Computed values

We ran DFT-r2SCAN on an In atom (neighbours O at 2.09, 2.15, 2.18, 2.36, 2.36 and 2.41 Å; nearest metal Zn at 2.93 Å; 5.06 Å from the defect) at an O vacancy holding one H (charge 0; as H on metal; the missing O was bonded to 1 In, 1 Ga and 2 Zn; nearest metals Ga at 1.8 Å, Zn at 2.1 Å, In at 2.4 Å, Zn at 2.6 Å and Ga at 2.6 Å) in amorphous InGaZnO$_4$ cooled from the melt at 270 K/ps (remark: a learned potential made the glass; this form is never the stable one in HSE06) and found that its net s spin on the atom (in its PAW sphere) is 0.002 electrons, its net p spin on the atom (in its PAW sphere) is 0.001 electrons and its net d spin on the atom (in its PAW sphere) is 0.000 electrons.